DFT results

Crystal  Space group  Case  Theory  Result
beta-LiAg  Pm-3m  -  PW91  calculated band gap 0.0 eV
(11-20)-oriented PbSnSe2 surface  R-3m  4.3 Å thick  GGA-PBE  surface energy 0.1 J/m²